Calculated properties

r2SCAN + T-matrix and Boltzmann transport gives a substitutional In impurity at the C site (In_C) in 4H-SiC (4H, hexagonal carbon site, -1 charge state, electron-phonon scattering neglected, isotropic average) (remark: this method missed its lab check on dopants that give free carriers; the defect's scattering is probably a little low) a threshold defect concentration (lowering the lattice thermal conductivity at 300 K by 10%) of 1.3e+18 cm⁻³ and a threshold defect concentration (lowering the lattice thermal conductivity at 300 K by 50%) of 3.4e+19 cm⁻³.